First-principles data

PET-MAD-S 1.6 (machine-learned potential) predicts that Sn2Ge6TeSSe6 (space group #8) (remark: doubtful: it includes the strain energy of another functional's geometry) has an energy of mixing from SnGe3SSe3 and SnGe3TeSe3 in the Pm structure of 5.954 meV/atom.